Calculations on tetragonal LaLuAl2O6 (I-42m, tetragonal) with DFT-PBE yield a directionally averaged hole effective mass (harmonic mean) of 1.113 mₑ.

Calculations on trigonal GeSi2 (P-3m1, trigonal) (-1% biaxial strain in the (0001) plane) with DFT (r2SCAN) yield a directionally averaged hole effective mass (harmonic mean) of 0.182 mₑ, a strain energy per atom of 2.879 meV per atom and a mean in-plane stress σ_∥ (positive = tensile) of -2.239 GPa.

With r2SCAN+D3(BJ), we obtain for trigonal ScGaTe3 (P3m1, trigonal) (on the lattice of ScInTe3) (remark: doubtful: the gap is so narrow that the bands may be inverted) a directionally averaged hole effective mass (harmonic mean) of 0.733 mₑ.

With DFT (LDA), we obtain for tetragonal PbZnO2 (P4mm, tetragonal) (remark: doubtful) a directionally averaged hole effective mass (harmonic mean) of 0.841 mₑ.

Calculations on trigonal ordered MoS0.25Se1.75 (P3m1, trigonal) (-1.6% biaxial strain in the (0001) plane) with optB88-vdW yield a directionally averaged hole effective mass (harmonic mean) of 1.320 mₑ.

Calculations on trigonal GeBi3SbS7 (P3m1, trigonal) with r2SCAN+rVV10 (remark: doubtful) yield a directionally averaged hole effective mass (harmonic mean) of 0.658 mₑ.

With GFN1-xTB (tight binding), we obtain for a free-standing 2D crystal of ordered MoS1.5Se0.5 (+1% biaxial strain in its plane) a directionally averaged hole effective mass (harmonic mean) of 1.215 mₑ, a strain energy per atom of 2.029 meV per atom and an avg. in-plane σ_2D (tension > 0) of 1.017 N/m.

Calculations on fluorite zirconium dioxide with SCAN yield a directionally averaged hole effective mass (harmonic mean) of 0.706 mₑ.